Computed values

Pt3Au7 (space group C2/m); r²SCAN; spectral reflectance R(λ) at 450 nm 55 %; spectral reflectance R(λ) at 550 nm 59 %; spectral reflectance R(λ) at 633 nm 63 %; spectral reflectance R(λ) at 650 nm 64 %
La2ZnIn3 (space group Fmmm, no. 69); r²SCAN; spectral reflectance R(λ) at 450 nm 48 %; spectral reflectance R(λ) at 550 nm 49 %; spectral reflectance R(λ) at 633 nm 56 %; spectral reflectance R(λ) at 650 nm 57 %
SrMg8Rh4 (space group I4/mmm); r²SCAN; spectral reflectance R(λ) at 450 nm 47 %; spectral reflectance R(λ) at 550 nm 55 %; spectral reflectance R(λ) at 633 nm 57 %; spectral reflectance R(λ) at 650 nm 57 %
V2Ru3Si2 (space group R3m); r²SCAN; spectral reflectance R(λ) at 450 nm 60 %; spectral reflectance R(λ) at 550 nm 59 %; spectral reflectance R(λ) at 633 nm 60 %; spectral reflectance R(λ) at 650 nm 60 %
Ca3PtIn5 (space group P-62m); r²SCAN; spectral reflectance R(λ) at 450 nm 60 %; spectral reflectance R(λ) at 550 nm 68 %; spectral reflectance R(λ) at 633 nm 65 %; spectral reflectance R(λ) at 650 nm 64 %
Nb2W2Mo3 (space group C2/m, no. 12); r²SCAN; spectral reflectance R(λ) at 450 nm 58 %; spectral reflectance R(λ) at 550 nm 57 %; spectral reflectance R(λ) at 633 nm 60 %; spectral reflectance R(λ) at 650 nm 61 %
BaRuRhGe2 (space group I-4m2, no. 119); r²SCAN; spectral reflectance R(λ) at 450 nm 40 %; spectral reflectance R(λ) at 550 nm 44 %; spectral reflectance R(λ) at 633 nm 43 %; spectral reflectance R(λ) at 650 nm 43 %
ZrNiAl2 (space group Pnma, no. 62); r²SCAN; spectral reflectance R(λ) at 450 nm 42 %; spectral reflectance R(λ) at 550 nm 52 %; spectral reflectance R(λ) at 633 nm 55 %; spectral reflectance R(λ) at 650 nm 56 %
VRuPt2 (space group P4/mmm, no. 123); r²SCAN; spectral reflectance R(λ) at 450 nm 71 %; spectral reflectance R(λ) at 550 nm 66 %; spectral reflectance R(λ) at 633 nm 67 %; spectral reflectance R(λ) at 650 nm 66 %
Ti4Rh5Cu (space group P4/mmm, no. 123); r²SCAN; spectral reflectance R(λ) at 450 nm 52 %; spectral reflectance R(λ) at 550 nm 50 %; spectral reflectance R(λ) at 633 nm 51 %; spectral reflectance R(λ) at 650 nm 50 %
TiV5Mo6 (space group Immm, no. 71); r²SCAN; spectral reflectance R(λ) at 450 nm 57 %; spectral reflectance R(λ) at 550 nm 60 %; spectral reflectance R(λ) at 633 nm 59 %; spectral reflectance R(λ) at 650 nm 59 %
Ta3C2 (space group R-3c, no. 167); r²SCAN; spectral reflectance R(λ) at 450 nm 48 %; spectral reflectance R(λ) at 550 nm 55 %; spectral reflectance R(λ) at 633 nm 51 %; spectral reflectance R(λ) at 650 nm 52 %
Ta2Cu (space group I4/mmm, no. 139); r²SCAN; spectral reflectance R(λ) at 450 nm 56 %; spectral reflectance R(λ) at 550 nm 54 %; spectral reflectance R(λ) at 633 nm 55 %; spectral reflectance R(λ) at 650 nm 56 %
Sc3Ni8Ge (space group R3m, no. 160); r²SCAN; spectral reflectance R(λ) at 450 nm 58 %; spectral reflectance R(λ) at 550 nm 58 %; spectral reflectance R(λ) at 633 nm 60 %; spectral reflectance R(λ) at 650 nm 61 %
ScRhIrZn (space group F-43m, no. 216); r²SCAN; spectral reflectance R(λ) at 450 nm 42 %; spectral reflectance R(λ) at 550 nm 54 %; spectral reflectance R(λ) at 633 nm 55 %; spectral reflectance R(λ) at 650 nm 56 %
Gd3In (space group Pm-3m, no. 221); r²SCAN; spectral reflectance R(λ) at 450 nm 48 %; spectral reflectance R(λ) at 550 nm 53 %; spectral reflectance R(λ) at 633 nm 59 %; spectral reflectance R(λ) at 650 nm 60 %